Calculated properties

orthorhombic O₄SiSn in No. 22 (-3% biaxial strain in the (001) plane) was studied in DFT (PBE), where its longest distance from O to its first shell of neighbours equals 1.971 Å and its strain normal to the (001) plane equals 4.111 %.
Zr3HfO8 in Amm2 (-1.5% biaxial strain in the (001) plane) was studied in DFT (PBEsol), where its longest distance from O to its first shell of neighbours equals 2.064 Å and its strain normal to the (001) plane equals 0.688 %.
Within DFT (PBEsol), orthorhombic HfO₉Sr₃Ti₂ in No. 65 (+2% biaxial strain in the (001) plane) is found to have a longest distance from O to its first shell of neighbours of 2.086 Å and a strain normal to the (001) plane of -0.976 %.
Within DFT (PBEsol), orthorhombic MgO₂Zn in No. 26 is found to have a longest distance from O to its first shell of neighbours of 1.987 Å.
Within DFT (PBE), orthorhombic CMg₃O in No. 67 is found to have a longest distance from O to its first shell of neighbours of 2.465 Å.
monoclinic AsH₈Na₂O₁₀P in No. 6 (at 6 GPa) was studied in r2SCAN meta-GGA, where its longest distance from O to its first shell of neighbours equals 1.739 Å and its change in volume equals -11.40 %.
Within DFT (PBEsol), sinoite (disilicon dinitride oxide) (+3.6% biaxial strain in the (010) plane) is found to have a longest distance from O to its first shell of neighbours of 1.655 Å and a strain normal to the (010) plane of -1.841 %.
Within DFT (PBEsol), orthorhombic gallium vanadate in No. 65 is found to have a longest distance from O to its first shell of neighbours of 2.067 Å.
Within DFT (PBE), monoclinic Cu₃InO₂ in No. 3 (+2.4% biaxial strain in the (001) plane) is found to have a longest distance from O to its first shell of neighbours of 1.898 Å and a strain normal to the (001) plane of -4.079 %.
Within DFT (PBEsol), orthorhombic NbO₄Ta in No. 65 (at 6 GPa) is found to have a longest distance from O to its first shell of neighbours of 2.055 Å and a change in volume of -2.167 %.
Within DFT-LDA, monoclinic CdO₆Zn₅ in No. 8 (+1.2% biaxial strain in the (100) plane) is found to have a longest distance from O to its first shell of neighbours of 2.160 Å and a strain normal to the (100) plane of -1.160 %.
Sr2HfTiO6 in Amm2 (-0.8% biaxial strain in the (001) plane) was studied in DFT (PBEsol), where its longest distance from O to its first shell of neighbours equals 2.048 Å and its strain normal to the (001) plane equals 0.630 %.